DFT results

Crystal, Space group, Theory, B0 [GPa], lab value
Hf3VC4, Pm-3m, PET-OMAD-S (machine-learned potential), 239, -
cubic P1 V3, "Pm-3n, No. 223", DFT-HSE06, 238, -
rhombohedral Cd5 Pb1 S1 Te5, "R3, No. 146", DFT-r2SCAN, 36, -
orthorhombic In1 K1 P2 S6, "Imm2, No. 44", DFT-PBEsol, 15, -
monoclinic Al1 Ga1 In2 S4, "C2, No. 5", DFT-PBEsol, 23, -
tetragonal Al2 Co3 Si1, "P4/mmm, No. 123", SevenNet-0 (machine-learned potential), 195, -
tetragonal Ag1 Ba1 Ge3, "I4mm, No. 107", MACE-MPA-0 (machine-learned potential), 53, -
HfAlSe, P4/nmm, MACE-MPA-0 (machine-learned potential), 91, -
triclinic B2 Ca1 O3 S3 Zr1, "P1, No. 1", DFT-PBEsol, 70, -
monoclinic Ge5 S4 Se1, "C2/m, No. 12", PET-OMat-S (machine-learned potential), 57, -
CsAgSn2O3, C2, MACE-MPA-0 (machine-learned potential), 15, -
trigonal Al3 Ga3 S3 Se2 Te1, "P31m, No. 157", MACE-MPA-0+D3(BJ) (machine-learned potential), 21, -
orthorhombic CaF2 (calcium fluoride), "Pnma, No. 62", DFT-r2SCAN, 88, bulk modulus = 74.5 GPa (PbCl2 type)
tetragonal Au2 Br1 Cs3, "P4/mmm, No. 123", MACE-MPA-0 (machine-learned potential), 12, -
monoclinic Ag2 Ga2 S1 Se1 Te2, "C2, No. 5", SevenNet-l3i5 (machine-learned potential), 43, -
rhombohedral Cd1 S4 Se1 Zn4, "R3m, No. 160", Stillinger-Weber (force field), 82, -